{"compound": "C5H4N2O3S2", "space_group": "P-1", "system": "-3.6% biaxial strain in the (001) plane, other dimensions held", "method": "r2SCAN meta-GGA", "CBM effective mass [m₀]": 2.09}